Computed values

Task: estimate the PBEsol result for InGaSTe2 (No. 9).
Answer: lowest optical phonon at the zone centre (negative if imaginary) 35.61 cm⁻¹

Q: What does HSE06 give for Sc3Pt2Al intermetallic (No. 71) (-3% biaxial strain in the (001) plane, other dimensions held)?
A: The lowest optical phonon at the zone centre (negative if imaginary) is 58.78 cm⁻¹.

Q: What does rigid-ion Morse (force field) give for MgSc2ZrO6 (R3)?
A: The lowest optical phonon at the zone centre (negative if imaginary) is 217.1 cm⁻¹.

Task: estimate the r²SCAN result for AlBSb2 (No. 31).
Answer: lowest optical phonon at the zone centre (negative if imaginary) 41.69 cm⁻¹

Q: What does PBEsol give for InGa2BN4 (No. 6)?
A: The lowest optical phonon at the zone centre (negative if imaginary) is -284.9 cm⁻¹.

Task: estimate the HSE06 result for ScGaAl2N4 (Cmmm) (+1.5% uniaxial strain along [100]).
Answer: lowest optical phonon at the zone centre (negative if imaginary) 171.8 cm⁻¹

Task: estimate the HSE06 result for IrCo7 intermetallic (No. 225).
Answer: lowest optical phonon at the zone centre (negative if imaginary) 102.9 cm⁻¹

Task: estimate the HSE06 result for TaIr3 (P63/mmc).
Answer: lowest optical phonon at the zone centre (negative if imaginary) 114.7 cm⁻¹

Task: estimate the HSE06 result for GaVO4 (gallium vanadium oxide) (No. 13) (on the lattice of GaTaO4).
Answer: lowest optical phonon at the zone centre (negative if imaginary) -90.04 cm⁻¹

Task: estimate the SevenNet-0 (machine-learned potential) result for TiNbO4 (titanium niobium oxide) (No. 119) (+2% uniaxial strain along [001]).
Answer: lowest optical phonon at the zone centre (negative if imaginary) 82.91 cm⁻¹

Q: What does PET-OMat-S (machine-learned potential) give for Mn2InAl intermetallic (No. 123) (on the lattice of Mn2InGa)?
A: The lowest optical phonon at the zone centre (negative if imaginary) is 109.6 cm⁻¹.

Q: What does SevenNet-l3i5 (machine-learned potential) give for IrInO4 (P21/c)?
A: The lowest optical phonon at the zone centre (negative if imaginary) is 68.83 cm⁻¹.

Task: estimate the vdW-DF3-opt1 result for 3R-ScCuO2.
Answer: lowest optical phonon at the zone centre (negative if imaginary) 133.7 cm⁻¹

Task: estimate the rVV10 result for Al4Se3S (No. 8).
Answer: lowest optical phonon at the zone centre (negative if imaginary) 67.42 cm⁻¹

Q: What does PBEsol give for CdZn4Te4S (No. 82)?
A: The lowest optical phonon at the zone centre (negative if imaginary) is 55.67 cm⁻¹.

Q: What does EAM (force field) give for CoFe8 intermetallic (No. 139)?
A: The lowest optical phonon at the zone centre (negative if imaginary) is 139.9 cm⁻¹.